ωB97M-V//r2SCAN+rVV10 gives the reaction O-H* + Ru(EtCp)2 → O-Ru(EtCp)* + EtCpH (Ru(EtCp)2 = bis(ethylcyclopentadienyl)ruthenium) at a full inhibitor layer of (dimethylamino)trimethylsilane (bound by SiMe3(NMe2) + H* → SiC3H9* + C2H7N; 3.1 per nm²), less one molecule per cell, on surface-hydroxylated (-111)-oriented monoclinic HfO2 carrying 2.3 terminally bound and 2.3 bridged OH per nm² (lateral cell area: 1.31 nm²) (remark: not checked against measurements; the reference layer relaxed to a lower form) a transition-state energy (relative to the separated reactants) of 1.58 eV, an activation barrier (from the adsorbed state) of 2.50 eV, a shift of the transition-state energy by the inhibitor (inhibited less uninhibited surface, each at its best site) of 0.30 eV, a reaction energy (from the separated reactants to the adsorbed products) of 1.54 eV and a reaction energy (from the separated reactants to the separated products) of 2.10 eV.

rev-vdW-DF2//r2SCAN+rVV10 predicts that the reaction C6H9* + H2 → BuCCH + H* at a full inhibitor layer of 1-hexyne (bound by BuCCH → C6H9* + ½ H2; 5.4 per nm²) on bare (110) face of tungsten (lateral cell area: 1.48 nm²) (remark: r2SCAN+rVV10 missed its lab check on layers' densities and losses; a barrierless path may exist; a higher saddle may lie on the way; a lower path may exist; the saddle may be that of another motion) has an activation barrier (from the adsorbed state) of 0.44 eV, a transition-state energy (relative to the separated reactants) of 0.45 eV and a largest barrier from a minimum on the path itself of 1.09 eV.

transition-state theory on optB88-vdW//r2SCAN+rVV10 (no better than guessing on published processes) predicts that the initial uptake of Mo(CO)6 with no inhibitor on bare Mo(110) versus chlorinated monoclinic HfO2(-111), with 2.3 terminal Cl and 6.9 bridging Cl per nm² (precursor pressure at the surface 10 Pa) (remark: r2SCAN+rVV10 missed its lab check on sticking probabilities; first steps on ideal surfaces, not a film's selectivity; this approach missed its lab check on selectivity; uptake on Mo(110) may be too high) has a log10 of the uptake rate on Mo(110) over that on chlorinated HfO2 (150 °C) of 13.9, a log10 of the uptake rate on Mo(110) over that on chlorinated HfO2 (250 °C) of 11.8 and a log10 of the uptake rate on Mo(110) over that on chlorinated HfO2 (350 °C) of 10.3.

transition-state theory on optB88-vdW//r2SCAN+rVV10 gives bis(hexafluoroacetylacetonato)copper adsorbed on a full inhibitor layer of butanethiol (bound by BuSH → C4H9S* + ½ H2; 6.1 per nm²), less one molecule per cell, on bare (111) face of copper (lateral cell area: 1.48 nm²) (remark: not checked against measurements; the adsorbed precursor is ionized, so this holds only at about one per cell; with estimated vibrations) a Arrhenius activation energy of molecular desorption (250 °C) of 1.45 eV, a log10 of the rate constant of molecular desorption in s⁻¹ (150 °C) of 1.5, a log10 of the rate constant of molecular desorption in s⁻¹ (250 °C) of 4.8 and a log10 of the rate constant of molecular desorption in s⁻¹ (350 °C) of 7.1.